## BaMg2PtIn [I4mm]
r2SCAN meta-GGA results
V<sub>zz</sub> at the Pt nucleus: -16.6 ×10²¹ V/m²
(V<sub>xx</sub> − V<sub>yy</sub>)/V<sub>zz</sub> at the Pt site: 0.00

## orthorhombic Mg<sub>6</sub>PtSn<sub>2</sub> [No. 71]
r2SCAN meta-GGA results
V<sub>zz</sub> at the Pt nucleus: 8.90 ×10²¹ V/m²
(V<sub>xx</sub> − V<sub>yy</sub>)/V<sub>zz</sub> at the Pt site: 0.03

## tetragonal AgAuTi<sub>4</sub> [No. 123]
r2SCAN meta-GGA results
V<sub>zz</sub> at the Au nucleus: -16.8 ×10²¹ V/m²
(V<sub>xx</sub> − V<sub>yy</sub>)/V<sub>zz</sub> at the Au site: 0.00
magnitude of the Au quadrupole coupling constant: 223 MHz
position of the highest-frequency peak in the gold NQR spectrum: 111 MHz

## hexagonal Ag<sub>3</sub>Al<sub>2</sub>Au<sub>3</sub> [No. 189]
r2SCAN meta-GGA results
V<sub>zz</sub> at the Au nucleus: -10.8 ×10²¹ V/m²
(V<sub>xx</sub> − V<sub>yy</sub>)/V<sub>zz</sub> at the Au site: 0.72
magnitude of the Au quadrupole coupling constant: 143 MHz
position of the highest-frequency peak in the gold NQR spectrum: 77.5 MHz

## rhombohedral Al<sub>8</sub>As<sub>3</sub>Sr<sub>14</sub> [No. 148]
r2SCAN meta-GGA results
V<sub>zz</sub> at the As nucleus: 2.69 ×10²¹ V/m²
(V<sub>xx</sub> − V<sub>yy</sub>)/V<sub>zz</sub> at the As site: 0.99
magnitude of the As quadrupole coupling constant: 20.2 MHz
position of the highest-frequency peak in the arsenic NQR spectrum: 11.7 MHz

## hexagonal Pt<sub>3</sub>Ta [No. 194]
r2SCAN meta-GGA results
V<sub>zz</sub> at the Pt nucleus: 8.81 ×10²¹ V/m²
(V<sub>xx</sub> − V<sub>yy</sub>)/V<sub>zz</sub> at the Pt site: 0.35

## Ba4AuSb2 [R-3m]
r2SCAN+rVV10 results
V<sub>zz</sub> at the Au nucleus: -2.21 ×10²¹ V/m²
(V<sub>xx</sub> − V<sub>yy</sub>)/V<sub>zz</sub> at the Au site: 0.00
magnitude of the Au quadrupole coupling constant: 29.3 MHz
position of the highest-frequency peak in the gold NQR spectrum: 14.6 MHz

## rhombohedral AuF<sub>6</sub>Mg [No. 148]
r2SCAN meta-GGA results
V<sub>zz</sub> at the Au nucleus: -29.7 ×10²¹ V/m²
(V<sub>xx</sub> − V<sub>yy</sub>)/V<sub>zz</sub> at the Au site: 0.01

## tetragonal Al<sub>5</sub>IrSr [No. 123]
r2SCAN meta-GGA results
V<sub>zz</sub> at the Ir nucleus: 2.23 ×10²¹ V/m²
(V<sub>xx</sub> − V<sub>yy</sub>)/V<sub>zz</sub> at the Ir site: 0.00

## hexagonal Ga<sub>3</sub>IrMg<sub>2</sub> [No. 194]
r2SCAN meta-GGA results
V<sub>zz</sub> at the Ir nucleus: -11.4 ×10²¹ V/m²
(V<sub>xx</sub> − V<sub>yy</sub>)/V<sub>zz</sub> at the Ir site: 0.00

## tetragonal Au<sub>2</sub>CdLi<sub>2</sub>Mg<sub>3</sub> [No. 115]
r2SCAN meta-GGA results
V<sub>zz</sub> at the Li nucleus: -0.01 ×10²¹ V/m²
V<sub>zz</sub> at the Au nucleus: 1.45 ×10²¹ V/m²
(V<sub>xx</sub> − V<sub>yy</sub>)/V<sub>zz</sub> at the Au site: 0.64
magnitude of the Au quadrupole coupling constant: 19.2 MHz
position of the highest-frequency peak in the gold NQR spectrum: 10.2 MHz

## tetragonal As<sub>2</sub>Cd<sub>2</sub>CeLaO<sub>2</sub> [No. 99]
r2SCAN meta-GGA results
V<sub>zz</sub> at the O nucleus: 0.39 ×10²¹ V/m²
(V<sub>xx</sub> − V<sub>yy</sub>)/V<sub>zz</sub> at the O site: 0.25
magnitude of the O quadrupole coupling constant: 0.240 MHz
position of the highest-frequency peak in the oxygen NQR spectrum: 0.071 MHz

## tetragonal AuCo<sub>2</sub>Hf [No. 123]
r2SCAN meta-GGA results
V<sub>zz</sub> at the Hf nucleus: 0.80 ×10²¹ V/m²
magnitude of the Hf quadrupole coupling constant: 65.0 MHz
position of the highest-frequency peak in the hafnium NQR spectrum: 13.9 MHz
(V<sub>xx</sub> − V<sub>yy</sub>)/V<sub>zz</sub> at the Co site: 0.27

## orthorhombic Pt<sub>2</sub>RuY<sub>5</sub> [No. 55]
r2SCAN meta-GGA results
V<sub>zz</sub> at the Pt nucleus: -2.55 ×10²¹ V/m²
(V<sub>xx</sub> − V<sub>yy</sub>)/V<sub>zz</sub> at the Pt site: 0.76

## ScPtCuAu [I-4m2]
r2SCAN meta-GGA results
V<sub>zz</sub> at the Au nucleus: 11.4 ×10²¹ V/m²
(V<sub>xx</sub> − V<sub>yy</sub>)/V<sub>zz</sub> at the Au site: 0.00

## monoclinic AlCaLa [No. 12]
r2SCAN meta-GGA results
V<sub>zz</sub> at the Ca nucleus: -1.31 ×10²¹ V/m²
(V<sub>xx</sub> − V<sub>yy</sub>)/V<sub>zz</sub> at the Ca site: 0.88
magnitude of the Ca quadrupole coupling constant: 1.30 MHz
position of the highest-frequency peak in the calcium NQR spectrum: 0.255 MHz
V<sub>zz</sub> at the La nucleus: 11.8 ×10²¹ V/m²
(V<sub>xx</sub> − V<sub>yy</sub>)/V<sub>zz</sub> at the La site: 0.02

## monoclinic Ni<sub>2</sub>Pt<sub>2</sub>V [No. 15]
r2SCAN meta-GGA results
V<sub>zz</sub> at the Pt nucleus: -8.41 ×10²¹ V/m²
(V<sub>xx</sub> − V<sub>yy</sub>)/V<sub>zz</sub> at the Pt site: 0.29

## tetragonal Au<sub>4</sub>Pd<sub>2</sub>Sr [No. 139]
r2SCAN meta-GGA results
V<sub>zz</sub> at the Au nucleus: 20.3 ×10²¹ V/m²
(V<sub>xx</sub> − V<sub>yy</sub>)/V<sub>zz</sub> at the Au site: 0.79
magnitude of the Au quadrupole coupling constant: 269 MHz
position of the highest-frequency peak in the gold NQR spectrum: 148 MHz

## orthorhombic AgBr<sub>4</sub>HgNa [No. 74]
r2SCAN+rVV10 results
V<sub>zz</sub> at the Hg nucleus: -2.93 ×10²¹ V/m²
(V<sub>xx</sub> − V<sub>yy</sub>)/V<sub>zz</sub> at the Hg site: 0.27
magnitude of the Hg quadrupole coupling constant: 27.4 MHz
position of the highest-frequency peak in the mercury NQR spectrum: 13.9 MHz

## BaPt2Au [R-3m]
r2SCAN meta-GGA results
V<sub>zz</sub> at the Pt nucleus: 31.3 ×10²¹ V/m²
(V<sub>xx</sub> − V<sub>yy</sub>)/V<sub>zz</sub> at the Pt site: 0.00

## orthorhombic CaGeIr [No. 62]
r2SCAN meta-GGA results
V<sub>zz</sub> at the Ir nucleus: -5.89 ×10²¹ V/m²
(V<sub>xx</sub> − V<sub>yy</sub>)/V<sub>zz</sub> at the Ir site: 0.82

## AuNp(PO4)2 [P-1]
r2SCAN+U results
V<sub>zz</sub> at the Au nucleus: -33.7 ×10²¹ V/m²
(V<sub>xx</sub> − V<sub>yy</sub>)/V<sub>zz</sub> at the Au site: 0.18
magnitude of the Au quadrupole coupling constant: 446 MHz
position of the highest-frequency peak in the gold NQR spectrum: 224 MHz

## tetragonal AuBaGaGe<sub>2</sub> [No. 119]
r2SCAN meta-GGA results
V<sub>zz</sub> at the Au nucleus: -7.03 ×10²¹ V/m²
(V<sub>xx</sub> − V<sub>yy</sub>)/V<sub>zz</sub> at the Au site: 0.00

## Mg3Ir2Cu [Cmmm]
r2SCAN meta-GGA results
V<sub>zz</sub> at the Ir nucleus: -4.78 ×10²¹ V/m²
(V<sub>xx</sub> − V<sub>yy</sub>)/V<sub>zz</sub> at the Ir site: 0.24
magnitude of the Ir quadrupole coupling constant: 94.4 MHz
position of the highest-frequency peak in the iridium NQR spectrum: 47.6 MHz

## hexagonal In<sub>2</sub>La<sub>6</sub>Rh [No. 189]
r2SCAN meta-GGA results
V<sub>zz</sub> at the Rh nucleus: 14.0 ×10²¹ V/m²
(V<sub>xx</sub> − V<sub>yy</sub>)/V<sub>zz</sub> at the Rh site: 0.16
V<sub>zz</sub> at the In nucleus: 15.7 ×10²¹ V/m²
(V<sub>xx</sub> − V<sub>yy</sub>)/V<sub>zz</sub> at the In site: 0.04
magnitude of the In quadrupole coupling constant: 293 MHz
position of the highest-frequency peak in the indium NQR spectrum: 48.9 MHz

## tetragonal Fe<sub>6</sub>PtRh [No. 123]
r2SCAN meta-GGA results
V<sub>zz</sub> at the Pt nucleus: 11.9 ×10²¹ V/m²
(V<sub>xx</sub> − V<sub>yy</sub>)/V<sub>zz</sub> at the Pt site: 0.00

## RbAuNpS3 [Cmcm]
r2SCAN+rVV10 results
V<sub>zz</sub> at the Au nucleus: -17.9 ×10²¹ V/m²
(V<sub>xx</sub> − V<sub>yy</sub>)/V<sub>zz</sub> at the Au site: 0.19

## hexagonal Ge<sub>2</sub>IrLa<sub>6</sub> [No. 189]
r2SCAN meta-GGA results
V<sub>zz</sub> at the Ir nucleus: 9.33 ×10²¹ V/m²
(V<sub>xx</sub> − V<sub>yy</sub>)/V<sub>zz</sub> at the Ir site: 0.00
magnitude of the Ir quadrupole coupling constant: 184 MHz
position of the highest-frequency peak in the iridium NQR spectrum: 92.0 MHz

## tetragonal As<sub>2</sub>AuSc [No. 129]
r2SCAN meta-GGA results
V<sub>zz</sub> at the Au nucleus: 10.3 ×10²¹ V/m²
(V<sub>xx</sub> − V<sub>yy</sub>)/V<sub>zz</sub> at the Au site: 0.00

## orthorhombic InPdPt<sub>2</sub>Sn<sub>2</sub>Y<sub>3</sub> [No. 38]
r2SCAN meta-GGA results
V<sub>zz</sub> at the Pt nucleus: 35.1 ×10²¹ V/m²
(V<sub>xx</sub> − V<sub>yy</sub>)/V<sub>zz</sub> at the Pt site: 0.18

## Rb2AuI8 [C2/m]
r2SCAN+rVV10 results
V<sub>zz</sub> at the Au nucleus: 16.4 ×10²¹ V/m²
(V<sub>xx</sub> − V<sub>yy</sub>)/V<sub>zz</sub> at the Au site: 0.08

## Ni2IrPd [R-3m]
r2SCAN meta-GGA results
V<sub>zz</sub> at the Ir nucleus: 8.49 ×10²¹ V/m²
(V<sub>xx</sub> − V<sub>yy</sub>)/V<sub>zz</sub> at the Ir site: 0.00